wurtzite ZnO (space group P63mc, #186), palladium-on-zinc substitution (PdZn), charge +1, spin 3/2, about C3v symmetry, nucleus: O with 3 Zn at 2.01 to 2.02 Å and 1 Pd at 2.03 Å, 2.03 Å from the atom with the most spin, mean of 3 alike / PBEsol on HSE06 geometries / ¹⁷O hyperfine coupling (A_xx + A_yy + A_zz)/3 -16.2 MHz / ¹⁷O anisotropic hfi parameter (A∥ − a)/2 -9.30 MHz / eQV_zz/h at the ¹⁷O nucleus -2.75 MHz / spin density integrated over the atom's Voronoi cell 0.292 electrons
a free-standing (101) film of 8 cation layers cut from polar orthorhombic (Pca21) ZrO2, polar axis c, 1×2 cell, with 3 × (OH⁻ added on the positive face and H⁺ added on the negative face) per 74 Å² cell / r2SCAN+rVV10 (remark: not checked against measurements; includes the effect of the field from its faces' net charge; the bare film is only metastable) / total-energy change per pair of compensating surface charges, relative to the bare film, with H2O consumed (negative if favored) -2.793 eV
interstitial H near the amorphous Al2O3/β-Ga2O3(-201) interface, 4.3 Å into the β-Ga2O3 from interface 1, bonded to 1 O at charge +1, bonded to 2 Ga at charge -1, Fermi level at the VBM of β-Ga2O3, against H2 molecules / HISS (remark: one site in one model; not checked against measurements) / defect formation energy in charge state +1 -3.74 eV / defect formation energy in charge state -1 6.47 eV
a-SiO2 surface at a coverage of 4.1 OH/nm², those unreacted O-H bonds that were held in place (1 per cell) around the step O-H* + O-HfCl3* → (O)2HfCl2* + HCl (earlier: HfCl4 binds at O-H and loses Cl as HCl), A_cell = 1.5 nm² / finite-field PBEsol (remark: not checked against measurements; one small patch, and a learned potential made the glass; the product may have lower forms; each bond is taken as a local mode) / total integrated IR intensity of their stretching bands after the step (out-of-plane polarization) 0.0 km/mol
bare (100) face of TiN, O atom (in C11H10Co2O5; bonded to C, and to Ti of the surface; O-C 1.21 Å, O-surface Ti 2.08 Å) of the adsorbed product of the step CCTBA → CO* + C11H10Co2O5* (CCTBA dissociates at its Co-C bond), at a coverage of 0.86/nm² / r2SCAN on r2SCAN+rVV10 geometries (remark: the product may have lower forms) / O Bader charge (ground state) -1.26 e / Bader charge on O in the core-hole state, including the charge of the hole -0.79 e / change in adsorbate Bader electron population from the ground state to the core-hole state (overestimates electron transfer) 0.61
GaAl3P4 (space group P-43m), Ce on Al's site, an ordered alloy / G0W0@r2SCAN + r2SCAN relaxation energies (remark: less sure for a partly filled d or f shell; a doubtful quasiparticle; not converged with the cell's size; not checked against measurements) / (+1/0) defect level above the top of the valence band 0.81 eV
(100)-oriented silicon with 13.5 × 10¹⁴ fluorine atoms/cm² added to its bare p(2×2) asymmetric-dimer surface, one impact of a neutral 50 eV Ar atom, incident along the normal, on a line that passes 1.99 Å from F 0.9 Å above the top and 1.23 Å from F 0.2 Å below the top, slab at 0 K, depths below the host's highest atom, negative above it / r2SCAN molecular dynamics (remark: one trajectory, not a mean) / increase in potential energy at t = 22.5 fs 8.64 eV / increase in potential energy at t = 27.5 fs 6.39 eV / increase in potential energy at t = 83.5 fs 27.32 eV / increase in potential energy at t = 226.3 fs 23.34 eV / increase in potential energy at t = 445.3 fs 20.04 eV / increase in potential energy at t = 697.3 fs 14.10 eV
Zr(NEtMe)4 adsorbed on W(110), with half a layer of O in threefold hollows (2×1), not dissociated, surface concentration 0.59E14 cm-2 / r2SCAN+rVV10 (remark: at best metastable, as a reacted form is lower in r2SCAN+rVV10) / shortest bond length between an N atom of the adsorbate and an W atom of the surface 2.29 Å / shortest bond length between an Zr atom of the adsorbate and an O atom of the surface 2.30 Å / maximum change in Zr–N bond length upon adsorption 0.256 Å / maximum change in C–N bond length upon adsorption 0.043 Å / maximum change in C–H bond length upon adsorption 0.017 Å
non-crystalline In-Ga oxide of metal composition In:Ga = 1:2, O atom (neighbours Ga at 1.80 Å (which has 4 O), Ga at 1.85 Å (4 O), In at 2.39 Å (6 O)), undefected host, quenched structure no. 6 / r2SCAN (remark: not checked against measurements; a learned potential made the glass) / initial-state O 1s core-level binding energy shift relative to the O average in the defect-free film 0.16 eV
W-site As in free-standing 2H-WS2 single layer / r2SCAN+rVV10 + SOC (remark: such values missed their lab check) / (+1/0) defect level above the top of the valence band -0.12 eV / donor ionization energy (+1/0) 1.83 eV / vacuum-aligned ε(+1/0) -5.84 eV / acceptor ionization energy (0/-1) 0.86 eV / (0/-1) defect level below the bottom of the conduction band 0.85 eV / vacuum-aligned ε(0/-1) -4.86 eV
Si on Hf's site near the interface of monoclinic HfO2(001) on amorphous SiO2, m-HfO2, 0.4 Å from interface 2, 7×O coordination / TASK (remark: one site in one model; shallow levels aren't counted; includes a wider rearrangement of the stack) / most stable charge state for E_F at the valence band maximum of monoclinic HfO2 2 e / stable charge with the Fermi level at the CBM of monoclinic HfO2 -2 e
4H-SiC, silicon-site vacancy neighboring a sulfur-on-carbon substitution (VSi–SC), 4H, q = -2, Cs symmetry / RPBE at r2SCAN's lattice / average S–Si bond length over 3 bonds to the defect S 2.189 Å
aqueous complexation reaction [Mn(C3H4N2)(H2O)5]2+ + C3H4N2 = [Mn(C3H4N2)2(H2O)4]2+ + H2O, ligand, in any protonation state: imidazole / LC-ωPBE-D3(BJ)/SMD//B3LYP-D4 with no outer waters (remark: the same calculation in ωB97M-V/SMD missed its lab check; the method's mean absolute error on like measurements is 10.4 log units) / log10 of the association constant at 25 °C 3.0
amorphous In-Ga-Zn oxide (In:Ga:Zn = 10:1:1), O atom (bonded to 3 In; 3.40 Å from the defect) at an O vacancy (charge 0; the missing O was bonded to 4 In; nearest metals In at 1.7 Å, In at 2.0 Å, In at 2.5 Å, In at 2.9 Å and Zn at 3.7 Å) / r2SCAN (remark: not checked against measurements; a learned potential made the glass; with the core hole its sign may differ) / initial-state O 1s core-level binding energy shift relative to the O average in the defect-free film -0.23 eV / O 1s binding energy shift without final-state effects, relative to the same atom in the absence of the defect -0.06 eV
LaCl3(10-10) surface, reaction La(THF)2* + 3 Cl* → La vacancy + LaCl3(THF)2(g) at a top La atom (originally bonded to 8 Cl), A = 1.96 nm² per surface cell / r2SCAN+rVV10 (remark: not checked against measurements; a state may be metastable) / ΔE_des of the etch product 4.30 eV
CHCHCHCHCH(ads) on Ni2Al3(10-11) with Al termination / r2SCAN+rVV10//rev-vdW-DF2 (remark: the same calculation in rev-vdW-DF2 missed its lab check) / E_f (vs. CH4(g), H2(g)) 5.10 eV